Calculated properties

* Mg3ZrAg2 (space group P4/mmm): r2SCAN meta-GGA electrons per atom (filled shells, Zr 4d) 3.5, band centre from the Fermi level (filled shells, Zr 4d) -1.23 eV, electrons per atom (filled shells, Ag 4d) 9.9, band centre from the Fermi level (filled shells, Ag 4d) -5.35 eV
* MnAlGeO5 (space group Pnnm): r²SCAN+U electrons per atom (filled shells, Ge 4p) 1.0, band centre from the valence band top (filled shells, Ge 4p) -4.97 eV, electrons per atom (filled shells, O 2p) 5.1, band centre from the valence band top (filled shells, O 2p) -3.32 eV
* Ti2Sn (space group Cmcm): r2SCAN meta-GGA electrons per atom (filled shells, Ti 3d) 3.0, band centre from the Fermi level (filled shells, Ti 3d) -1.44 eV, electrons per atom (filled shells, Sn 5s) 1.4, band centre from the Fermi level (filled shells, Sn 5s) -8.16 eV, electrons per atom (filled shells, Sn 5p) 3.2, band centre from the Fermi level (filled shells, Sn 5p) -3.07 eV
* LaHfBi3 (space group Pbcm): r²SCAN+rVV10 electrons per atom (filled shells, La 5d) 2.1, electrons per atom (filled shells, La 4f) 0.2, band centre from the Fermi level (filled shells, La 4f) -1.48 eV, electrons per atom (filled shells, Hf 5d) 3.0, band centre from the Fermi level (filled shells, Hf 5d) -2.03 eV, electrons per atom (filled shells, Bi 6s) 1.7
* Sc2Rh2In3 (space group C2/m): r2SCAN meta-GGA electrons per atom (filled shells, In 5p) 2.3, band centre from the Fermi level (filled shells, In 5p) -3.17 eV
* BaGaSn (space group P-6m2): r2SCAN meta-GGA electrons per atom (filled shells, Sn 5s) 1.3, band centre from the Fermi level (filled shells, Sn 5s) -7.95 eV, electrons per atom (filled shells, Sn 5p) 3.2, band centre from the Fermi level (filled shells, Sn 5p) -2.71 eV
* Nb12CuSn3 (space group Pmmm): r2SCAN meta-GGA electrons per atom (filled shells, Nb 4d) 4.3, band centre from the Fermi level (filled shells, Nb 4d) -1.88 eV, electrons per atom (filled shells, Cu 3d) 9.6, band centre from the Fermi level (filled shells, Cu 3d) -3.29 eV, electrons per atom (filled shells, Sn 5s) 1.2, band centre from the Fermi level (filled shells, Sn 5s) -8.45 eV
* GdAu3Al7 (space group R-3c): r2SCAN meta-GGA electrons per atom (filled shells, Gd 5d) 2.3, band centre from the Fermi level (filled shells, Gd 5d) -2.55 eV, electrons per atom (filled shells, Gd 4f) 7.0, band centre from the Fermi level (filled shells, Gd 4f) -5.53 eV, electrons per atom (filled shells, Au 5d) 9.5, band centre from the Fermi level (filled shells, Au 5d) -6.12 eV
* Ti2NbMn2 (space group Cmcm): r2SCAN meta-GGA electrons per atom (filled shells, Ti 3d) 2.9, band centre from the Fermi level (filled shells, Ti 3d) -1.61 eV, electrons per atom (filled shells, Nb 4d) 4.4, band centre from the Fermi level (filled shells, Nb 4d) -2.30 eV, electrons per atom (filled shells, Mn 3d) 6.0, band centre from the Fermi level (filled shells, Mn 3d) -1.48 eV
* MgInAs (space group R-3m): r²SCAN+rVV10 electrons per atom (filled shells, In 5s) 1.5, band centre from the Fermi level (filled shells, In 5s) -4.51 eV, electrons per atom (filled shells, In 5p) 1.4, electrons per atom (filled shells, As 4s) 1.7, band centre from the Fermi level (filled shells, As 4s) -11.23 eV, electrons per atom (filled shells, As 4p) 4.5
* Ca2Rh4AgSb3 (space group P-4m2): r2SCAN meta-GGA electrons per atom (filled shells, Sb 5p) 3.6, band centre from the Fermi level (filled shells, Sb 5p) -3.91 eV
* Cs2MoI5Br (space group I4mm): r²SCAN+U+rVV10 electrons per atom (filled shells, Cs 5p) 6.0, band centre from the Fermi level (filled shells, Cs 5p) -7.43 eV, electrons per atom (filled shells, Mo 4d) 4.8, band centre from the Fermi level (filled shells, Mo 4d) -2.70 eV, electrons per atom (filled shells, I 5p) 5.4, band centre from the Fermi level (filled shells, I 5p) -1.62 eV